Calculated properties

PET-OMat-S (machine-learned potential) gives Li18Ga5Si3 [P3m1, trigonal] a G_VRH of 19.71 GPa, a Hill-averaged Young's modulus of 48.72 GPa, an elastic modulus C11 of 60.79 GPa, an elastic modulus C12 of 25.26 GPa, an elastic modulus C13 of 6.04 GPa and an elastic modulus C33 of 80.67 GPa.